r2SCAN on HSE06 geometries gives a Sc-for-Hf substitution paired with a Ti-for-Hf substitution (Sc_Hf–Ti_Hf) in ferroelectric orthorhombic HfO2 (spin-1/2 center with charge 0 and roughly C1 symmetry) (remark: a lower, rearranged state exists; the electron may be partly the host's own) a sum of Hf atomic spin populations of -0.02 electrons, a sum of O atomic spin populations of 1.06 electrons, a sum of Sc atomic spin populations of -0.01 electrons and a sum of Ti atomic spin populations of -0.04 electrons.
DD-PBE0 on HSE06 geometries predicts that a Sc-for-Hf substitution paired with an Y-for-Zr substitution (Sc_Hf–Y_Zr) in Hf1 O4 Zr1 [Pc, No. 7] (polar o-phase, (001) planes stacked Hf/Zr/Hf/Zr, q = -1, spin state S = 1/2, local symmetry ~C1) (remark: this charge is never the stable one) has a sum of Hf atomic spin populations of -0.01 electrons, a sum of O atomic spin populations of 1.03 electrons, a sum of Sc atomic spin populations of -0.01 electrons, a sum of Y atomic spin populations of 0.00 electrons and a sum of Zr atomic spin populations of -0.01 electrons.